Calculated properties

Task: estimate the transition-state theory on HSE06-D3(BJ)//r2SCAN+rVV10 result for the reaction AcOH → OAc* + H* (by O-H scission; AcOH = acetic acid) on amorphous MoO3 with an OH density of 4.1 nm⁻², as a model of native Mo oxide (1.46 nm² supercell, gas pressure 10 Pa) (remark: r2SCAN+rVV10 missed its lab check on sticking probabilities; a lower path may exist; one patch of a glass that a learned potential made; with estimated vibrations).
Answer: log10 of the first-order rate constant for reaction of the adsorbed species, in s⁻¹, at 250 °C 6.8